Calculated properties

Within ωB97M-V//ωB97X-D3(BJ), gaseous NiOBr (name: bromooxonickel) (remark: not checked against measurements; spin-contaminated) is found to have a vertical ionization potential of 10.48 eV.
Within r²SCAN-D4//ωB97X-D3(BJ), gaseous PH2 (name: phosphorus dihydride) (remark: not checked against measurements) is found to have a vertical ionization potential of 10.16 eV, an adiabatic ionization energy (AIE) of 10.16 eV, an EA_vert of 1.11 eV, an adiabatic electron affinity (EA_a) of 1.12 eV and a vertical detachment energy of the anion of 1.11 eV.
Within B2GP-PLYP-D3(BJ)//ωB97X-D3(BJ), gaseous IrH3 (name: iridium trihydride) (remark: not checked against measurements; includes a large, rough spin-orbit shift) is found to have a vertical ionization potential of 9.00 eV.
gaseous Nb(SH)5 (name: pentakis(sulfanyl)niobium) was studied in ωB97M-V//ωB97X-D3(BJ) (remark: not checked against measurements), where its vertical ionization potential equals 9.09 eV, its ionization energy (adiabatic, cation rearranged) equals 8.16 eV, its EA_vert equals 2.37 eV, its adiabatic electron affinity (EA_a) equals 3.17 eV and its vertical detachment energy of the anion equals 3.51 eV.
Within CCSD(T)//ωB97X-D3(BJ), gaseous InH(NEt2) (name: (diethylamido)hydridoindium) (remark: not checked against measurements) is found to have a vertical ionization potential of 7.32 eV, an adiabatic ionization energy (AIE) of 6.02 eV, an EA_vert of 1.13 eV, an adiabatic electron affinity (EA_a) of 1.71 eV and a vertical detachment energy of the anion of 2.00 eV.
Within PBE0-D3(BJ)//ωB97X-D3(BJ), gaseous CCl3O (name: trichloromethoxy radical) (remark: not checked against measurements) is found to have a vertical ionization potential of 11.18 eV, an adiabatic ionisation potential (AIP) for forming the cation as weakly bound fragments of 8.47 eV, an EA_vert of 3.61 eV and a vertical detachment energy of the anion of 5.41 eV.
gaseous ReO3F (name: fluorotrioxorhenium) was studied in B2GP-PLYP-D3(BJ)//ωB97X-D3(BJ) (remark: not checked against measurements; spin-contaminated), where its vertical ionization potential equals 13.02 eV.
Within CCSD(T)//ωB97X-D3(BJ), gaseous HfI(NMe2) (name: (dimethylamido)iodohafnium) (remark: not checked against measurements) is found to have a vertical ionization potential of 6.81 eV, an adiabatic ionization energy (AIE) of 6.60 eV and an adiabatic electron affinity (EA_a) of 0.74 eV.
Within CCSD(T)//ωB97X-D3(BJ), gaseous W(NO) (name: nitrosyltungsten) (remark: not checked against measurements; a ground state's spin is unsure) is found to have a vertical ionization potential of 8.11 eV, an adiabatic ionization energy (AIE) of 8.06 eV, an EA_vert of 1.88 eV, an adiabatic electron affinity (EA_a) of 1.96 eV and a vertical detachment energy of the anion of 1.96 eV.
Within CCSD(T)//ωB97X-D3(BJ), gaseous Sb(NMe2) (name: (dimethylamido)antimony) (remark: not checked against measurements; a ground state's spin is unsure; spin-contaminated) is found to have a vertical ionization potential of 6.87 eV.
Within r²SCAN-D4//ωB97X-D3(BJ), gaseous PO2(OH) (name: hydroxodioxophosphorus) (remark: not checked against measurements) is found to have a vertical ionization potential of 12.04 eV, an adiabatic ionization energy (AIE) of 11.68 eV, an EA_vert of 0.39 eV, an adiabatic electron affinity (EA_a) of 1.45 eV and a vertical detachment energy of the anion of 2.64 eV.
Within ωB97M-V//ωB97X-D3(BJ), gaseous TiCl3(OH) (name: trichloro(hydroxo)titanium) (remark: not checked against measurements) is found to have a vertical ionization potential of 11.54 eV, an adiabatic ionization energy (AIE) of 10.94 eV, an EA_vert of 1.89 eV, an adiabatic electron affinity (EA_a) of 2.57 eV and a vertical detachment energy of the anion of 3.15 eV.
Within ωB97M-V//ωB97X-D3(BJ), gaseous XeF3 (name: xenon trifluoride) (remark: not checked against measurements; spin-contaminated) is found to have a vertical ionization potential of 12.26 eV.
gaseous NiCl2(C2H4) (name: dichloro(ethylene)nickel) was studied in B2GP-PLYP-D3(BJ)//ωB97X-D3(BJ) (remark: not checked against measurements; an electronic state is unsure), where its vertical ionization potential equals 10.60 eV.
Within B2GP-PLYP-D3(BJ)//ωB97X-D3(BJ), gaseous Ru(dmpd)2 (name: bis(2,4-dimethylpentadienyl)ruthenium) (remark: not checked against measurements) is found to have a vertical ionization potential of 7.16 eV and an adiabatic ionization energy (AIE) of 6.63 eV.
Within ωB97M-V//ωB97X-D3(BJ), gaseous Ni(PF3)4 (name: tetrakis(trifluorophosphine)nickel) (remark: not checked against measurements; the double hybrid and the other functionals disagree) is found to have a vertical ionization potential of 9.34 eV and an adiabatic ionization energy (AIE) of 8.30 eV.